interstitial C at the coincidence interface of Si-terminated CoSi2(111) with N-terminated WC-type TaN(0001), most stable interstitial site, one solute atom per 0.86 nm², matched at 7:12 surface cells, rotated by 10.9°, TaN strained by -2.2% and -2.2%; DFT (r2SCAN) (remark: not checked against measurements; an idealized interface, with no sites tried inside the TaN; it's nearly two separate defects in one place; a lower structure may exist; the clean interface may be only metastable); segregation energy from its most stable form, which pushes one Co off its site into an interstice, in bulk CoSi2 (negative if bound) -2.44 eV
B interstitial at the coincidence-lattice interface between Si-terminated CoSi2(111) and Ru(0001), 1 solute per 0.86 nm², 7:13 surface unit cell match, twist angle 5.2°, Ru strain 2% and 2%; DFT (PBEsol) (remark: not checked against measurements; an idealized interface, with no sites tried inside the Ru; it's nearly two separate defects in one place; it has slipped into the other material's first layer); segregation energy from its most stable form, which pushes one Co off its site into an interstice, in bulk CoSi2 (negative if bound) (most stable site) -1.03 eV